r2SCAN meta-GGA run on Sn7Ru2La3 in P2/m, monoclinic, tin-site aluminum (site 2 of 4), 1 in 14 finished: DOS near EF (about ±0.4 eV) = 0.597 states/eV per atom
HSEsol run on In2Cu3PdZr2 in P-4m2, tetragonal, indium-site zinc, 1 in 8 finished: DOS near EF (about ±0.4 eV) = 0.223 states/eV per atom
GGA-PBEsol run on AgRh4La2Sb3 in P-4m2, tetragonal, lanthanum-site strontium, 1 in 8 finished: DOS near EF (about ±0.4 eV) = 0.620 states/eV per atom
HSE06 hybrid DFT run on Mo6W5V in Immm, orthorhombic, neutral antisite vanadium on the molybdenum sublattice (next to 1 V and 7 W), 24-atom cell finished: DOS near EF (about ±0.4 eV) = 0.366 states/eV per atom
HSE06 hybrid DFT run on Zr5HfC5 in P-1, triclinic, neutral nitrogen interstitial defect, 33-atom cell finished: DOS near EF (about ±0.4 eV) = 0.193 states/eV per atom
GGA-PBEsol run on HfV2WN2 in P4mm, P substituting for N (next to 4 Hf, 1 V and 1 W), 25% P finished: DOS near EF (about ±0.4 eV) = 0.638 states/eV per atom
HSE12s run on Zr6B2CS3 in P-1, Se substituting for S (site 1 of 2), 1 in 9 finished: DOS near EF (about ±0.4 eV) = 0.269 states/eV per atom
r²SCAN-L run on Bi3Ca5O12 in P-62m, hexagonal, neutral interstitial bismuth, 40-atom cell finished: DOS near EF (about ±0.4 eV) = 0.160 states/eV per atom
r2SCAN meta-GGA run on D03 YMg3 finished: DOS near EF (about ±0.4 eV) = 0.430 states/eV per atom
HSE06+D3(BJ) run on Zr3HfSTe7 in P3m1, trigonal, hafnium-site yttrium, 1 in 4 finished: DOS near EF (about ±0.4 eV) = 0.157 states/eV per atom
BEEF-vdW run on LaCu2O4 in I41/a, neutral O vacancy, 28-atom cell finished: DOS near EF (about ±0.4 eV) = 0.379 states/eV per atom, near-EF spin polarization = 7.91 %, net magnetic moment of the simulation cell (spin only) = 2.765 μ_B, largest atomic spin magnetic moment = 0.360 μ_B
HISS run on Zn3Zr4Hf in P4/mmm, tetragonal, zirconium-site tungsten (next to 4 Hf, 4 Zn and 4 Zr), 1 in 16 (remark: doubtful: it relaxed to a cell whose proportions differ from the given one's by over 8%) finished: DOS near EF (about ±0.4 eV) = 0.558 states/eV per atom
HSE06 hybrid DFT run on SnTaTi2 in P42/mmc, tetragonal, neutral tin vacancy, 32-atom cell finished: DOS near EF (about ±0.4 eV) = 1.098 states/eV per atom
MS1 run on Co4AsSb3 in Pmm2 finished: DOS near EF (about ±0.4 eV) = 0.626 states/eV per atom
r2SCAN meta-GGA run on W3Nb5 in Cmmm, orthorhombic finished: DOS near EF (about ±0.4 eV) = 0.907 states/eV per atom, Hill-averaged shear modulus GH = 45.99 GPa, Young's modulus E in the Hill approximation = 129.1 GPa, ν_VRH = 0.403, isotropic aggregate VP = 4.788 km/s, speed of sound (shear waves, polycrystal) = 1.928 km/s
DFT-LDA run on SnIn11Se12 in Cm, monoclinic finished: DOS near EF (about ±0.4 eV) = 0.184 states/eV per atom